Compound; System; Method; Remark; ²H quadrupole coupling constant C_Q [MHz]; Asymmetry parameter η of the electric field gradient tensor
a-GaZnO (Ga:Zn = 2:1); "H atom (of a hydroxyl; nearest O at 0.971 and 2.10 Å; its O has Ga at 1.93 Å (which has 5 O), Zn at 2.18 Å (5 O), Zn at 2.24 Å (5 O)) at interstitial H (charge +1; as a hydroxyl; nearest metals Ga at 2.3 Å, Zn at 2.6 Å, Zn at 2.6 Å, Ga at 3.0 Å and Zn at 3.3 Å)"; r2SCAN; "such values missed their lab check, which had only other elements; a learned potential made the glass"; 0.284; 0.04
amorphous Ga-Zn oxide (Ga:Zn = 1:1); "H atom (neighbours Ga at 1.55 Å (which has 3 O); nearest O at 2.68 and 2.71 Å) at interstitial H (charge -1; as H on metal; nearest metals Ga at 1.6 Å, Ga at 2.5 Å, Zn at 2.7 Å, Ga at 2.8 Å and Zn at 3.0 Å)"; LAK on r2SCAN geometries; "such values missed their lab check, which had only other elements; a learned potential made the glass; usually not the lowest form at this charge; includes a lasting rearrangement of the glass"; 0.081; 0.05
a-InGaZnO4 at a low density of 4.75 g/cm³; "H atom (neighbours Zn at 1.62 Å (which has 3 O), In at 1.93 Å (4 O), In at 2.22 Å (3 O); nearest O at 2.50 and 2.55 Å) at an O vacancy holding one H (charge -1; as H on metal; the missing O was bonded to 3 In; nearest metals In at 1.7 Å, In at 1.7 Å, In at 2.2 Å, Zn at 3.1 Å and Zn at 3.3 Å)"; LAK on r2SCAN geometries; "such values missed their lab check, which had only other elements; a learned potential made the glass; it may ionize in a larger cell; metals trap two of the electrons, and in HSE06 such forms are almost never as stable as charge +1; the sign means little, as η is near 1"; -0.053; 0.91
amorphous In-Zn oxide (In:Zn = 2:1); "H atom (neighbours In at 1.81 Å (which has 5 O), In at 1.91 Å (4 O); nearest O at 2.62 and 2.63 Å) at interstitial H (charge -1; as H on metal; nearest metals In at 1.8 Å, In at 1.9 Å, In at 3.0 Å, In at 3.4 Å and Zn at 3.7 Å)"; r2SCAN; "such values missed their lab check, which had only other elements; a learned potential made the glass; usually not the lowest form at this charge; includes a lasting rearrangement of the glass"; 0.060; 0.30
amorphous In-Ga oxide (In:Ga = 1:5); "H atom (neighbours Ga at 1.77 Å (which has 3 O), In at 1.86 Å (5 O); nearest O at 2.51 and 2.54 Å) at an O vacancy holding one H (charge -1; as H on metal; the missing O was bonded to 1 In and 2 Ga; nearest metals Ga at 1.3 Å, Ga at 2.0 Å, In at 2.2 Å, Ga at 3.5 Å and Ga at 3.6 Å)"; r2SCAN; "such values missed their lab check, which had only other elements; a learned potential made the glass; metals trap two of the electrons, and in HSE06 such forms are almost never as stable as charge +1"; 0.054; 0.40
amorphous In-Ga-Zn-O (In:Ga:Zn = 1:1:4); "H atom (neighbours Zn at 1.78 Å (which has 4 O), In at 1.92 Å (4 O), Zn at 2.00 Å (3 O); nearest O at 2.51 and 2.66 Å) at an O vacancy holding two H (charge +2; as one H on metal and a hydroxyl; the missing O was bonded to 2 In and 2 Zn; nearest metals In at 1.9 Å, Zn at 2.1 Å, Zn at 2.2 Å, Ga at 3.1 Å and In at 3.2 Å)"; HSE06 on r2SCAN geometries; "such values missed their lab check, which had only other elements; a learned potential made the glass; the sign means little, as η is near 1"; -0.041; 1
a-InGaO (In:Ga = 2:1); "H atom (neighbours Ga at 1.65 Å (which has 4 O), In at 2.18 Å (5 O); nearest O at 2.38 and 2.54 Å) at an O vacancy holding one H (charge +1; as H on metal; the missing O was bonded to 1 In and 2 Ga; nearest metals In at 1.6 Å, Ga at 1.9 Å, Ga at 3.2 Å, In at 3.2 Å and Ga at 3.3 Å)"; r2SCAN; "such values missed their lab check, which had only other elements; a learned potential made the glass; includes a lasting rearrangement of the glass"; 0.053; 0.41
amorphous In-Ga-Zn-O (In:Ga:Zn = 4:1:1); "H atom (neighbours In at 1.80 Å (which has 5 O), In at 2.29 Å (4 O); nearest O at 2.74 and 2.77 Å) at an O vacancy holding one H (charge -1; as H on metal; the missing O was bonded to 4 In; nearest metals In at 1.9 Å, In at 1.9 Å, In at 2.2 Å, In at 2.7 Å and In at 3.9 Å)"; LAK on r2SCAN geometries; "such values missed their lab check, which had only other elements; a learned potential made the glass; it may ionize in a larger cell; metals trap two of the electrons, and in HSE06 such forms are almost never as stable as charge +1"; 0.050; 0.20
amorphous In-Ga-Zn-O (In:Ga:Zn = 10:1:1); "H atom (neighbours In at 1.92 Å (which has 5 O), In at 2.12 Å (5 O); nearest O at 2.42 and 2.45 Å) at interstitial H (charge -1; as H on metal; nearest metals In at 1.9 Å, In at 2.1 Å, Ga at 2.3 Å, Ga at 2.6 Å and In at 2.8 Å)"; LAK on r2SCAN geometries; "such values missed their lab check, which had only other elements; a learned potential made the glass; usually not the lowest form at this charge"; 0.045; 0.23
amorphous In-Ga-Zn-O (In:Ga:Zn = 2:1:3); "H atom (neighbours In at 1.74 Å (which has 4 O); nearest O at 2.39 and 2.64 Å) at an O vacancy holding two H (charge 0; as two H on metals; the missing O was bonded to 4 In; nearest metals In at 2.2 Å, In at 2.3 Å, In at 2.4 Å, In at 2.8 Å and Zn at 3.0 Å)"; HSE06 on r2SCAN geometries; "such values missed their lab check, which had only other elements; a learned potential made the glass"; 0.057; 0.02
a-InZnO (In:Zn = 1:2); "H atom (neighbours In at 1.83 Å (which has 4 O), Zn at 1.87 Å (4 O), Zn at 2.09 Å (4 O); nearest O at 2.30 and 2.55 Å) at interstitial H (charge -1; as H on metal; nearest metals In at 1.8 Å, Zn at 1.9 Å, Zn at 2.1 Å, In at 2.9 Å and In at 2.9 Å)"; LAK on r2SCAN geometries; "such values missed their lab check, which had only other elements; a learned potential made the glass; usually not the lowest form at this charge"; 0.046; 0.45
a-InGaO (In:Ga = 3:1); "H atom (of a hydroxyl; nearest O at 0.991 and 1.74 Å; its O has In at 2.14 Å (which has 6 O), In at 2.16 Å (5 O)) at interstitial H (charge -1; as a hydroxyl; nearest metals Ga at 2.4 Å, In at 2.4 Å, In at 2.5 Å, In at 2.7 Å and In at 3.5 Å)"; LAK on r2SCAN geometries; "such values missed their lab check, which had only other elements; a learned potential made the glass; metals trap two of the electrons, and in HSE06 such forms are almost never as stable as charge +1; includes a lasting rearrangement of the glass"; 0.212; 0.09
amorphous In-Ga-Zn-O (In:Ga:Zn = 2:3:1); "H atom (neighbours In at 1.77 Å (which has 4 O), Zn at 1.92 Å (4 O); nearest O at 2.61 and 2.74 Å) at an O vacancy holding one H (charge +1; as H on metal; the missing O was bonded to 1 In, 1 Ga and 1 Zn; nearest metals In at 1.7 Å, Zn at 2.1 Å, Ga at 2.4 Å, In at 3.2 Å and In at 3.4 Å)"; r2SCAN; "such values missed their lab check, which had only other elements; a learned potential made the glass; includes a lasting rearrangement of the glass"; 0.052; 0.37
amorphous In-Ga-Zn-O (In:Ga:Zn = 1:1:2); "H atom (of a hydroxyl; nearest O at 0.989 and 1.80 Å; its O has Zn at 2.10 Å (which has 4 O), Zn at 2.13 Å (4 O), In at 2.19 Å (5 O)) at interstitial H (charge -1; as a hydroxyl; nearest metals Zn at 2.5 Å, Zn at 2.6 Å, Ga at 2.7 Å, In at 2.9 Å and Zn at 3.0 Å)"; r2SCAN; "such values missed their lab check, which had only other elements; a learned potential made the glass; metals trap two of the electrons, and in HSE06 such forms are almost never as stable as charge +1; includes a lasting rearrangement of the glass"; 0.225; 0.02
amorphous In-Zn oxide (In:Zn = 5:1); "H atom (of a hydroxyl; nearest O at 1.009 and 1.53 Å; its O has Zn at 2.17 Å (which has 4 O), In at 2.20 Å (5 O), In at 2.34 Å (3 O)) at interstitial H (charge -1; as a hydroxyl; nearest metals Zn at 2.2 Å, In at 2.4 Å, In at 2.5 Å, In at 2.7 Å and In at 3.1 Å)"; LAK on r2SCAN geometries; "such values missed their lab check, which had only other elements; a learned potential made the glass; the structure isn't a minimum in HSE06; it may ionize in a larger cell; metals trap two of the electrons, and in HSE06 such forms are almost never as stable as charge +1; includes a lasting rearrangement of the glass"; 0.166; 0.02
amorphous In-Ga oxide (In:Ga = 1:2); "H atom (neighbours Ga at 1.62 Å (which has 3 O), Ga at 1.79 Å (4 O); nearest O at 2.60 and 2.60 Å) at an O vacancy holding one H (charge -1; as H on metal; the missing O was bonded to 1 In and 3 Ga; nearest metals Ga at 1.4 Å, Ga at 2.0 Å, Ga at 2.3 Å, In at 3.1 Å and Ga at 3.3 Å)"; HSE06 on r2SCAN geometries; "such values missed their lab check, which had only other elements; a learned potential made the glass; metals trap two of the electrons, and in HSE06 such forms are almost never as stable as charge +1"; 0.097; 0.11
amorphous In-Ga-Zn oxide (In:Ga:Zn = 1:4:1); "H atom (of a hydroxyl; nearest O at 0.974 and 2.11 Å; its O has Ga at 2.02 Å (which has 5 O), Zn at 2.04 Å (3 O), In at 2.29 Å (6 O)) at interstitial H (charge -1; as a hydroxyl; nearest metals Zn at 2.3 Å, Ga at 2.3 Å, In at 2.5 Å, Ga at 2.8 Å and Ga at 3.0 Å)"; r2SCAN; "such values missed their lab check, which had only other elements; a learned potential made the glass; metals trap two of the electrons, and in HSE06 such forms are almost never as stable as charge +1"; 0.273; 0.03
amorphous In-Ga-Zn oxide (In:Ga:Zn = 2:1:2); "H atom (neighbours Zn at 1.69 Å (which has 2 O), In at 1.82 Å (4 O); nearest O at 2.58 and 2.73 Å) at an O vacancy with one H 2.2 Å away (charge -1; as H on metal; the missing O was bonded to 2 In and 1 Zn; the metals nearest to the vacant site are Zn at 1.7 Å, In at 2.0 Å, In at 2.4 Å, Zn at 2.9 Å and Ga at 3.5 Å)"; r2SCAN; "such values missed their lab check, which had only other elements; a learned potential made the glass; metals trap two of the electrons, and in HSE06 such forms are almost never as stable as charge +1"; 0.063; 0.42
amorphous In-Ga-Zn-O (In:Ga:Zn = 3:2:1); "H atom (neighbours Zn at 1.66 Å (which has 3 O), Ga at 1.74 Å (4 O); nearest O at 2.50 and 2.58 Å) at an O vacancy holding one H (charge -1; as H on metal; the missing O was bonded to 1 In, 1 Ga and 1 Zn; nearest metals In at 1.9 Å, Ga at 2.0 Å, Zn at 2.4 Å, In at 2.5 Å and Ga at 3.0 Å)"; r2SCAN; "such values missed their lab check, which had only other elements; a learned potential made the glass; it may ionize in a larger cell; metals trap two of the electrons, and in HSE06 such forms are almost never as stable as charge +1; includes a lasting rearrangement of the glass"; 0.051; 0.60
a-InZnO (In:Zn = 1:5); "H atom (of a hydroxyl; nearest O at 1.011 and 1.69 Å; its O has Zn at 2.03 Å (which has 4 O), Zn at 2.13 Å (5 O), In at 2.19 Å (5 O)) at interstitial H (charge -1; as a hydroxyl; nearest metals Zn at 2.5 Å, Zn at 2.6 Å, Zn at 2.6 Å, Zn at 2.7 Å and In at 2.7 Å)"; HSE06 on r2SCAN geometries; "such values missed their lab check, which had only other elements; a learned potential made the glass; it may ionize in a larger cell; metals trap two of the electrons, and in HSE06 such forms are almost never as stable as charge +1; includes a lasting rearrangement of the glass"; 0.171; 0.03
a-GaZnO (Ga:Zn = 5:1); "H atom (of a hydroxyl; nearest O at 0.963 and 2.45 Å; its O has Ga at 1.92 Å (which has 5 O), Zn at 2.04 Å (5 O)) at interstitial H (charge -1; as a hydroxyl; nearest metals Zn at 2.5 Å, Ga at 2.5 Å, Ga at 2.5 Å, Ga at 2.6 Å and Ga at 2.8 Å)"; LAK on r2SCAN geometries; "such values missed their lab check, which had only other elements; a learned potential made the glass; metals trap two of the electrons; includes a lasting rearrangement of the glass"; 0.310; 0.04
amorphous In-Ga-Zn oxide (In:Ga:Zn = 2:1:1); "H atom (neighbours In at 1.92 Å (which has 5 O), Zn at 1.92 Å (4 O); nearest O at 2.45 and 2.80 Å) at an O vacancy holding one H (charge +1; as H on metal; the missing O was bonded to 3 In and 1 Zn; nearest metals In at 2.0 Å, Zn at 2.0 Å, In at 2.3 Å, In at 2.4 Å and Ga at 3.2 Å)"; HSE06 on r2SCAN geometries; "such values missed their lab check, which had only other elements; a learned potential made the glass"; 0.046; 0.17
a-InZnO (In:Zn = 1:1); "H atom (neighbours Zn at 1.62 Å (which has 3 O), In at 2.12 Å (5 O), Zn at 2.21 Å (4 O); nearest O at 2.63 and 2.70 Å) at an O vacancy holding two H (charge 0; as two H on metals; the missing O was bonded to 2 In and 2 Zn; nearest metals Zn at 2.0 Å, In at 2.1 Å, Zn at 2.5 Å, In at 2.7 Å and In at 3.4 Å)"; r2SCAN; "such values missed their lab check, which had only other elements; a learned potential made the glass; the structure isn't a minimum in HSE06"; 0.055; 0.12
amorphous In-Ga-Zn-O (In:Ga:Zn = 1:2:1); "H atom (neighbours Ga at 1.65 Å (which has 3 O), Ga at 1.80 Å (4 O); nearest O at 2.61 and 2.64 Å) at an O vacancy holding one H (charge -1; as H on metal; the missing O was bonded to 1 In and 2 Ga; nearest metals Ga at 1.9 Å, Ga at 1.9 Å, Zn at 3.0 Å, Ga at 3.1 Å and Ga at 3.2 Å)"; HSE06 on r2SCAN geometries; "such values missed their lab check, which had only other elements; a learned potential made the glass; it may ionize in a larger cell; metals trap two of the electrons, and in HSE06 such forms are almost never as stable as charge +1; includes a lasting rearrangement of the glass"; 0.078; 0.30
a-InZnO (In:Zn = 1:3); "H atom (neighbours Zn at 1.67 Å (which has 3 O), Zn at 1.74 Å (2 O); nearest O at 2.88 and 2.91 Å) at an O vacancy holding two H (charge 0; as two H on metals; the missing O was bonded to 4 Zn; nearest metals Zn at 1.7 Å, Zn at 2.0 Å, Zn at 2.5 Å, Zn at 3.1 Å and Zn at 3.4 Å)"; LAK on r2SCAN geometries; "such values missed their lab check, which had only other elements; a learned potential made the glass; includes a lasting rearrangement of the glass"; 0.046; 0.82
a-InGaO (In:Ga = 1:1); "H atom (of a hydroxyl; nearest O at 0.973 and 2.25 Å; its O has Ga at 2.09 Å (which has 4 O), In at 2.40 Å (6 O), In at 2.40 Å (6 O)) at interstitial H (charge -1; as a hydroxyl; nearest metals Ga at 2.6 Å, In at 2.6 Å, In at 2.6 Å, Ga at 3.1 Å and In at 3.2 Å)"; LAK on r2SCAN geometries; "such values missed their lab check, which had only other elements; a learned potential made the glass; it may ionize in a larger cell; metals trap two of the electrons, and in HSE06 such forms are almost never as stable as charge +1; includes a lasting rearrangement of the glass"; 0.280; 0.03
amorphous In2O3; "H atom (of a hydroxyl; nearest O at 0.974 and 2.00 Å; its O has In at 2.15 Å (which has 5 O), In at 2.17 Å (5 O)) at interstitial H (charge -1; as a hydroxyl; nearest metals In at 2.6 Å, In at 2.7 Å, In at 2.9 Å, In at 3.2 Å and In at 3.2 Å)"; r2SCAN; "such values missed their lab check, which had only other elements; a learned potential made the glass; metals trap two of the electrons, and in HSE06 such forms are almost never as stable as charge +1; includes a lasting rearrangement of the glass"; 0.272; 0.07
amorphous Ga2O3 (a-Ga2O3); "H atom (neighbours Ga at 1.59 Å (which has 4 O); nearest O at 2.40 and 2.61 Å) at an O vacancy holding one H (charge -1; as H on metal; the missing O was bonded to 3 Ga; nearest metals Ga at 1.4 Å, Ga at 1.5 Å, Ga at 2.6 Å, Ga at 2.8 Å and Ga at 3.4 Å)"; r2SCAN; "such values missed their lab check, which had only other elements; a learned potential made the glass; the structure isn't a minimum in HSE06; metals trap two of the electrons"; 0.066; 0.06
amorphous In-Ga-Zn-O (In:Ga:Zn = 5:1:3); "H atom (of a hydroxyl; nearest O at 1.007 and 1.63 Å; its O has Zn at 2.02 Å (which has 5 O), In at 2.17 Å (5 O), In at 2.54 Å (6 O)) at interstitial H (charge -1; as a hydroxyl; nearest metals Zn at 2.3 Å, In at 2.6 Å, Ga at 2.8 Å, In at 2.9 Å and Zn at 3.0 Å)"; r2SCAN; "such values missed their lab check, which had only other elements; a learned potential made the glass; it may ionize in a larger cell; metals trap two of the electrons, and in HSE06 such forms are almost never as stable as charge +1"; 0.179; 0.05
a-GaZnO (Ga:Zn = 1:5); "H atom (neighbours Ga at 1.71 Å (which has 3 O), Zn at 1.83 Å (3 O), Zn at 2.23 Å (4 O); nearest O at 2.40 and 2.59 Å) at an O vacancy holding one H (charge -1; as H on metal; the missing O was bonded to 2 Ga and 1 Zn; nearest metals Ga at 1.4 Å, Ga at 1.6 Å, Zn at 1.7 Å, Zn at 3.2 Å and Zn at 3.3 Å)"; r2SCAN; "such values missed their lab check, which had only other elements; a learned potential made the glass; it may ionize in a larger cell; metals trap two of the electrons, and in HSE06 such forms are almost never as stable as charge +1"; 0.033; 0.57
amorphous In-Ga-Zn-O (In:Ga:Zn = 5:1:6); "H atom (neighbours Zn at 1.74 Å (which has 3 O), Zn at 1.75 Å (3 O), Zn at 1.91 Å (3 O); nearest O at 2.73 and 2.82 Å) at an O vacancy holding one H (charge +1; as H on metal; the missing O was bonded to 4 Zn; nearest metals Zn at 1.9 Å, Zn at 1.9 Å, Zn at 1.9 Å, Zn at 2.2 Å and Ga at 3.4 Å)"; HSE06 on r2SCAN geometries; "such values missed their lab check, which had only other elements; a learned potential made the glass"; -0.045; 0.54
amorphous In-Ga-Zn oxide (In:Ga:Zn = 1:3:2); "H atom (neighbours Zn at 1.57 Å (which has 3 O), Ga at 1.94 Å (3 O); nearest O at 2.48 and 2.77 Å) at an O vacancy holding one H (charge -1; as H on metal; the missing O was bonded to 2 Ga and 1 Zn; nearest metals Ga at 1.5 Å, Ga at 1.6 Å, Zn at 2.0 Å, Ga at 3.5 Å and Zn at 3.5 Å)"; HSE06 on r2SCAN geometries; "such values missed their lab check, which had only other elements; a learned potential made the glass; metals trap two of the electrons, and in HSE06 such forms are almost never as stable as charge +1"; 0.068; 0.27